Calculated properties

formula  space group  system  functional  theoretical band gap [eV]  experimental value
Cd1 Se2  Pbca  -  HSEsol  1.24  -
F1 In1 O4 P1 Tl1  Pna2_1  -  HSE06  5.40  -
ThZr3O8  P-42m  -  HSE06  5.12  -
Bi2 Ca2 O5  P-1  -  HSE06  3.75  -
O19 Re6 Sr4  Pn-3  -  HSE06  0.00  -
Li2 Se4 W1  I-4  -  DD-r²SCANH with spin-orbit coupling  2.41  -
La1 Ni1 O4  P-1  -  r²SCAN+U  1.08  -
Ga2 I3 Tl1  P2_1/m  -  DD-r²SCANH with spin-orbit coupling  2.41  -
Au21 Pt4 Sb4 Sc25 Sn21  R3m  -  HSE06  0.40  -
La1 Ni1 O6 Sb1  P312  start: r²SCAN  GW (G0W0@r²SCAN)  2.90  -
C1 O4 Si1  I-4  -  HSE06  8.99  -
LaCu3Mo6As2S6  R-3  -  HSE06  0.53  -
4H-zinc(II) sulfide  -  -  r²SCAN  2.73  band gap = 3.85 eV (4H)
Tl2SnI6  Fm-3m  -  HSE06  0.60  -
TeO2  Fdd2  -  HSE06  4.47  TeO2 (α, P41212): optical gap = 3.75 eV
Ag2 Mn1 O3  C2/m  -  r²SCAN  0.69  -